Simulation summary

According to LAK on r²SCAN geometries, Bi-doped Ge (Fd-3m, 2.0×10²⁰ cm⁻³, 0.463 at.% substitutional Bi) (periodically repeated neutral dopants, lattice constants fixed at the undoped r2SCAN values, no SOC, L-point conduction band edge) (remark: not checked against measurements) has a rigid-band E$_F$ − E$_{CBM}$ of the pure host at equal electron concentration of 0.194 eV and a Fermi-level DOS of the undoped crystal in the rigid-band approximation (RBA) at the same electron density n of 1.6e+21 per eV per cm³.